Calculated properties

underdense amorphous InGaZnO4 of density 4.75 g/cm³, O atom (neighbours Ga at 1.84 Å (which has 4 O), Zn at 1.98 Å (4 O), In at 2.11 Å (5 O); 3.14 Å from the defect) at an O vacancy (charge +2; the missing O was bonded to 2 In and 1 Ga; nearest metals In at 2.2 Å, Ga at 2.3 Å, Zn at 2.8 Å and In at 3.3 Å); r2SCAN (remark: not checked against measurements; a learned potential made the glass; includes a lasting rearrangement of the glass; without the cell's charged background, about 0.2 eV higher per unit of positive charge; with the core hole its sign may differ); initial-state O 1s binding-energy shift (relative to its element's mean in the defect-free film): 0.11 eV; initial-state O 1s binding-energy shift (relative to the same atom without the defect): 0.72 eV
a-GaZnO (Ga:Zn = 2:1), O vacancy (charge +1; the missing O was bonded to 3 Ga; nearest metals Ga at 1.5 Å, Ga at 2.0 Å, Ga at 2.9 Å, Zn at 3.4 Å and Ga at 3.5 Å); LAK on r2SCAN geometries (remark: not checked against measurements; a learned potential made the glass; this form is never the stable one in HSE06); standard deviation of the whole ESR pattern from In, Ga and H hyperfine splittings: 57.5 mT; standard deviation of the whole ESR pattern from In, Ga and H hyperfine splittings (without the nucleus that adds most): 37.6 mT; participation ratio of the spin (as a share of a cell of about 170 atoms): 0.048
HZO (HfZrO4) [P-1], As_O center, ordered alloy, host site 2i (neighbors: 1 × Hf, 2 × Zr, 1 × O, ⟨d⟩ = 2.20 Å); r2SCAN with HSE06 band edges (remark: a further charge may be stable; this method missed its lab check); highest stable charge: 5 e; lowest stable charge: -1 e
diamond cubic Si [Fd-3m], Ge on Si's site next to interstitial N, charge 0, Cs symmetry, local vibrational mode: the 3rd highest of 3 found about its light atoms, mostly of atoms other than the defect's N; r2SCAN (remark: further local modes may be missing; less sure, as it changed much in a smaller cell); harmonic wavenumber: 527 cm-1
the reaction CNH* → NH* + C* on Al/Sc-terminated Al3Sc(111); rev-vdW-DF2 (remark: this method missed its lab check); activation barrier from the adsorbed reactant: 0.31 eV
H2 on C2H5/Ru(0001) at a precoverage of 3.9 C2H5/nm², simulation cell of 1.02 nm² in the surface plane; rev-vdW-DF2 (remark: an adsorbed state may be short-lived); shortest bond from adsorbate H to surface Ru: 1.73 Å; H-H bond length within the adsorbate: 0.94 Å
W_4 cluster on α-cristobalite SiO2(101) functionalized with F at 4.9 per nm², most stable cluster geometry obtained, surface reaction not included; r2SCAN+rVV10 (remark: this method missed its lab check; a much lower form may have been missed; rests on an intact structure that is metastable against reacting with the surface); binding energy per atom against isolated adatoms (positive if bound): 3.47 eV; energy to detach one atom as an isolated adatom: 5.00 eV; energy per atom relative to the bulk metal: 4.62 eV; binding energy per atom against free atoms (positive if bound): 3.73 eV; energy to split into adsorbed clusters of 2 and 2 atoms: 5.26 eV
clean (001)-oriented C54 TiSi2 surface, Si atom (bonded to 3 H and N, and to Si and Ti of the surface) of intact adsorbed trisilylamine, adsorbate coverage of 0.64 per nm²; r2SCAN+rVV10 (remark: the thin slab distorts; the surface is metastable, as it has a lower form; at best metastable, as a reacted form is lower; a bond of the surface opens); shortest bond length Si-H: 1.50 Å; longest bond length Si-H: 1.70 Å; bond length Si-N: 1.80 Å; bond length Si-Si (to the surface): 2.46 Å; bond length Si-Ti (to the surface): 2.63 Å; height above the adsorbate-free surface's top heavy atom: 1.7 Å
gas-phase dissociation GeMe3I⁻ (in loosely held pieces) → GeMe3⁻ + I; ωB97M-V//ωB97X-D3(BJ) (remark: not checked against measurements); dissociation energy at 0 K: 2.08 eV
gaseous c-C4H3F5, name: 1,1,2,2,3-pentafluorocyclobutane; r2SCAN-D4//ωB97X-D3(BJ) (remark: not checked against measurements; the ion is at best metastable); adiabatic electron affinity (the anion is much stretched): -0.12 eV; anion vertical detachment energy (the anion is much stretched): 2.74 eV
the aqueous cleavage of the Si-O bond of Si(OH)3-OSiF3 (a cluster model of SiO2) by water, 3 further explicit waters, in pure water, associative path; ωB97M-V/SMD//B3LYP-D4 (remark: this method missed its lab check); electronic energy of the reactant complex relative to the separated reactants: -46.9 kJ/mol; electronic energy of the first transition state relative to the separated reactants (Si-O forms): -20.8 kJ/mol; electronic energy of the first intermediate relative to the separated reactants (adduct): -27.2 kJ/mol; electronic energy of the second transition state relative to the separated reactants (H transfer): -15.3 kJ/mol; electronic energy of the second intermediate relative to the separated reactants (adduct): -14.7 kJ/mol; electronic energy of the third transition state relative to the separated reactants (Si-O breaks): 12.2 kJ/mol
the reaction C2H5* → CH3CH* + H* on Ni(111); harmonic transition-state theory on rev-vdW-DF2 (remark: this method missed its lab check on barriers); log10 of the forward rate constant in s⁻¹ (200 °C): 9.8; log10 of the forward rate constant in s⁻¹ (300 °C): 10.4; log10 of the forward rate constant in s⁻¹ (400 °C): 10.8; log10 of the backward rate constant in s⁻¹ (300 °C, per site at unit coverages): 7.2
lone F adatom on free-standing phosphorene-like (puckered) monolayer SnS; rev-vdW-DF2; most stable charge with Fermi level in mid gap: -1 e
SiH(CH2)(CH3)2 + OH abstraction channel of the gas-phase O + SiH(CH3)3 reaction; ωB97X-D3(BJ); reaction entropy at 298 K and 1 bar: 41.0 J/(mol K); zero-point contribution to the reaction enthalpy: -14.2 kJ/mol
bare TiN(100), WCl5 adsorbed on a full inhibitor layer of aniline (bound by aniline → C6H6N* + ½ H2; 4.5 per nm²), less one molecule per cell,, 1.78 nm² cell; rev-vdW-DF2//r2SCAN+rVV10 (remark: not checked against measurements; the adsorbed precursor is ionized, so this holds only at about one per cell); molecular adsorption energy (negative if bound): -0.86 eV
tetragonal strontium titanate, Mg_Ti center, charge -1, spin 1/2, about C1 symmetry, nucleus: O with 2 Ti at 1.90 to 2.06 Å and 4 Sr at 2.75 to 2.79 Å, 5.18 Å from the atom with the most spin; r2SCAN on HSE06 geometries (remark: this charge is never the stable one; some of the distortion may be the host's own; in a test radical the isotropic part was over 25% off the all-electron value); isotropic ¹⁷O hyperfine coupling a: -8.78 MHz; axial ¹⁷O hyperfine coupling b (A∥ = a + 2b): -8.81 MHz
a free-standing (110) film of 8 cation layers cut from monoclinic (P21/c) HfO2, with 3 HF taken up on each face per 38 Å² cell; r2SCAN+rVV10 (remark: not checked against measurements; sensitive to the arrangement of H; the k-mesh can miss a band edge); ionisation energy (mean of both faces): 8.04 eV; electron affinity (mean of both faces): 3.29 eV; calculated band gap (counting any surface states): 4.75 eV
non-crystalline In–Ga–Zn oxide with [In]:[Ga]:[Zn] = 2:1:3, O atom (bonded to 3 In and 1 Zn at 2.07 to 2.24 Å), pristine structure from quench run 1; HSE06 on r2SCAN geometries (remark: such values missed their lab check; a learned potential made the glass); quadrupole coupling C_Q of ¹⁷O: 3.23 MHz
TiO2:Al (rutile, 2 Al_Ti + 1 V_O in 16 f.u.), lowest arrangement found, (110) film at -2% biaxial strain, space group Fmm2, the ideal rutile cell's axes a ≤ b; PBEsol on r2SCAN+rVV10 geometries (remark: not checked against measurements; the rutile cell can't hold a distortion that may lower it; for one orientation of the dopants); mean Born effective charge of Al along a: 3.89 e; mean Born effective charge of Al along b: 3.89 e; mean Born effective charge of Al along c: 3.43 e; mean Born effective charge of Ti along a: 5.33 e; mean Born effective charge of Ti along b: 5.33 e; mean Born effective charge of Ti along c: 6.94 e
Ti3AlC(001)/a-HfO2/Ti3AlC(001) stack, Al atom (bonded to 7 Ti at 2.73 to 2.89 Å and 2 Hf at 2.76 to 3.02 Å; in the electrode's outer plane) in a stack; r2SCAN ΔSCF (remark: atoms' shifts narrowly missed their lab check; one small model of the interface; the stack's own moments are left out); core-level Al 2p binding energy (from the Fermi level, calibrated to one measured line): 71.63 eV
amorphous In-Ga-Zn oxide (In:Ga:Zn = 3:2:1), Ga atom (bonded to 5 O; 3.93 Å from the defect) at an O vacancy (charge +2; the missing O was bonded to 4 In; nearest metals In at 2.4 Å, In at 2.6 Å, In at 2.6 Å, In at 2.7 Å and Ga at 3.8 Å); HSE06 on r2SCAN geometries (remark: such values missed their lab check; a learned potential made the glass); quadrupole coupling C_Q of ⁷¹Ga: -6.6 MHz
the CsCl-type NiAl(110) / 4 atomic planes of bcc Ta(110) / CsCl-type NiAl(110) junction, listed from the bottom up, matched at 4:6:4 surface cells, each crystal's close-packed rows turned from the last one's by 16° then 16°; PBEsol (remark: the same calculation in r2SCAN missed its lab check; an idealized interface); work of adhesion (between the Ta and the upper NiAl): 3.89 J/m²
splitting of surface-bound HCOOH into surface-bound HCOO and H on the molybdenum (110) surface already carrying 2.3 cyclopentadienyl ligands per square nanometer, simulation cell of 1.75 nm² in the surface plane; rev-vdW-DF2 (remark: this method missed its lab check on clean surfaces' barriers; the clean surface's cell may differ in width); energy of the transition state less that on the clean surface, both relative to the gas: -0.07 eV
near-interface dangling-bond defect on a Si atom bonded to three other Si atoms, in HfO2/SiO2 on (001) silicon, 0.6 Å into the Si from interface 4, the lower (001) face of Si against SiO2, total charge 0, reaction: Si• + HF → Si-F + H; RPBE (remark: one path at one site in one model; the released atom ends up bonded, not free; the reactants have a lower arrangement; not checked against measurements); forward barrier: 1.10 eV; reaction energy (final less initial state): 0.01 eV
β-Ga2O3 [C2/m], Au on Ga's site, octahedral Ga site, charge +2, no free-carrier scattering, 1e20 defects/cm³; r2SCAN + T-matrix and Boltzmann transport (remark: this method missed its lab check on dopants that give free carriers; the defect's scattering is probably a little low; the longest shear waves are probably too slow); mean phonon-defect scattering rate from the force-constant change alone (1 THz): 0.26 ns⁻¹
reaction La(SiH3)3(g) + e⁻ → La(SiH3)2⁺(g, rearranged) + SiH3(g) + 2e⁻; PBE0-D3(BJ)//ωB97X-D3(BJ) (remark: not checked against measurements); thermochemical threshold energy at 0 K: 7.57 eV
non-crystalline Al2O3 with 7.2 surface OH groups per square nanometer, reaction GaMe3 → GaMe2* + Me* (GaMe3 = trimethylgallium), 1.11 nm² slab cell, gas phase at 10 Pa; transition-state theory on optB88-vdW//r2SCAN+rVV10 (remark: r2SCAN+rVV10 missed its lab check on sticking probabilities; includes a surface proton's move; one patch of a glass that a learned potential made; other bonds change too; the product can fall back, so it assumes a further step that takes 1 s; the slab has a lower form; with estimated vibrations); log10 of the net rate per site in s⁻¹, ignoring competing reactions (150 °C): -7.2; log10 of the net rate per site in s⁻¹, ignoring competing reactions (250 °C): -8.4; log10 of the net rate per site in s⁻¹, ignoring competing reactions (350 °C): -9.4; log10 of the net rate per site in s⁻¹, ignoring competing reactions (450 °C): -10.1
amorphous In-Ga-Zn oxide (In:Ga:Zn = 5:1:3), O atom (neighbours Zn at 1.84 Å (which has 3 O), Zn at 2.01 Å (5 O), In at 2.18 Å (6 O), In at 2.22 Å (6 O); 3.13 Å from the defect) at an O vacancy (charge +2; the missing O was bonded to 1 Ga and 2 Zn; nearest metals Zn at 2.4 Å, Zn at 2.5 Å, Ga at 2.7 Å, In at 2.9 Å and Ga at 3.4 Å); HSE06 on r2SCAN geometries (remark: such values missed their lab check; a learned potential made the glass; the sign means little, as η is near 1); quadrupole coupling C_Q of ¹⁷O: 3.43 MHz; field-gradient asymmetry η: 0.80
aq. reaction producing ZrF3Cl + Zr(OH)3(NH2) from HCl + Zr(OH)3(NHZrF3), un-ionized molecules at 1 M in pure water, without explicit solvation; ωB97M-V/C-PCM//B3LYP-D4 (remark: checked against only a few measurements); Gibbs energy of reaction at 25 °C: -58.2 kJ/mol
reaction CH3CHCH2(a) → CH3CCH2(a) + H(a) on δ-Ni2Si(100), Ni termination, b < a < c axis convention; RPBE//rev-vdW-DF2 (remark: not checked against measurements); reaction energy (each species adsorbed separately): 0.75 eV
gaseous AlH(CH3)I, p = 10 Pa, p(N2) = 100 Pa; unimolecular rate theory on r2SCAN-D4//PBE0-D3(BJ) (remark: the same calculation in ωB97M-V missed its lab check on main-group rates; faster routes may be missing); log10 of the total one-step unimolecular decomposition rate in s⁻¹ (100 °C): -23.2; log10 of the total one-step unimolecular decomposition rate in s⁻¹ (200 °C): -15.0; log10 of the total one-step unimolecular decomposition rate in s⁻¹ (300 °C): -9.7; log10 of the total one-step unimolecular decomposition rate in s⁻¹ (400 °C): -6.1; temperature at which the total one-step unimolecular decomposition rate reaches 0.01 s⁻¹: 585 °C
bilayer of GaSe-type In2SSe (Se-In-In-S from the bottom) on InSe in AbbA AccA stacking, stacking listed bottom to top, anions in uppercase, layers strained to a common in-plane lattice constant; rev-vdW-DF2 (remark: not checked against measurements; sensitive to the choice of valence shells); energy relative to AbbA BaaB stacking: 81.00 meV per unit cell; interlayer spacing between the facing atomic planes: 3.754 Å